Calculations on Cu3Ga [#221] with r2SCAN yield an ε′(633 nm) of -9.3 and an ε″(633 nm) of 12.
Calculations on Sc3NiZn [#63] with r2SCAN yield a density of states at the Fermi level of 0.70 per eV per atom.
Calculations on BaMoO4 (barium molybdate) [#62] with r2SCAN yield a hole eff. mass (b direction) of 1.7 mₑ, a hole effective mass along the a axis of 11 mₑ and a c-axis hole mass mh,c of 12 mₑ.
Calculations on Sr2Cu3O5 [#71] with r2SCAN yield a 3d-projected electron count per Cu site in the occupied bands of 9.3, a normalized first moment of the occupied Cu 3d projected density of states about the VBM of -2.57 eV, a 2p-projected electron count per O site in the occupied bands of 5.2 and a normalized first moment of the occupied O 2p projected density of states about the VBM of -3.14 eV.
With r2SCAN, we obtain for Mg2NiIr3Sn4 [P-4m2] a ρλ figure of merit along the worst transport axis of 30.5 ×10⁻¹⁶ Ω m².
Calculations on Sr2GeTe4 [P21/m] with r2SCAN+rVV10 shifted to the HSE06 gap yield a real part of the refractive index for E ∥ b at 589 nm of 3.08, a n(589 nm) for E ⊥ bc of 3.13 and an index of refraction for c-polarized light (589 nm) of 3.37.
With r2SCAN, we obtain for SrLaAu3 [#63] an absolute value of the nuclear quadrupole coupling constant of lanthanum of 14.2 MHz and a La NQR frequency ν_NQR (highest line) of 2.90 MHz.
With r2SCAN, we obtain for the 197Au Mössbauer spectrum of SrLaAuSn [#216] a quadrupolar splitting for Au of 0.00 mm/s.
Calculations on HfNbMn [I4mm] with r2SCAN yield a density of states at the Fermi level of 0.85 per eV per atom.
Calculations on spinel CuFeRh4S8 [F-43m] with HSE06 yield a computed smallest direct band-gap energy Eg,dir of 1.31 eV.
With r2SCAN, we obtain for ScZrAl2 [#51] a width of the hyperbolic region of 0.00 eV and a mean imaginary part of the interband dielectric function from 800 to 2500 nm of 31.
With r2SCAN, we obtain for ZrSi2 [Pnma] an average partial charge on zirconium by Bader partitioning of 1.47 e and an average partial charge on silicon by Bader partitioning of -0.73 e.